Crystal, Case, Method, Remark, Result
"phosphosilicate glass (P/Si molar ratio 0.125, simulated as Si32P4O74)", "reaction P=O + HCl → P(Cl)-OH of one molecule with one P=O bond, at one 1.45 Å bond picked for a low transition state and for a low product, with the attacked P bonded to 4 O, and the double bond's O to 1 P, with the molecule beside it, before it reacts", r²SCAN+rVV10, the glass is a bond-switching model, partial charge of the attacked phosphorus from Bader analysis 3.78 e; Bader net atomic charge q(O) of the double-bond oxygen -1.43 e; Bader charge of the molecule-derived Cl -0.47 e; QTAIM charge of the transferred H atom 0.44 e
borophosphosilicate glass with three B and two P to 14 Si (modelled as Si28B6P4O75), "reaction P=O + H2 → P(H)-OH of one molecule with one P=O bond, at one 1.45 Å bond picked as typical, with the attacked P bonded to O at 1.45, O at 1.57, O at 1.57 and O at 1.58 Å, and the double bond's O to 1 P, at the transition state", r²SCAN+rVV10, the glass is a bond-switching model, partial charge of the attacked phosphorus from Bader analysis 3.67 e; Bader net atomic charge q(O) of the double-bond oxygen -1.40 e; net atomic charge of the molecule's attacking H from Bader analysis -0.45 e; QTAIM charge of the transferred H atom 0.48 e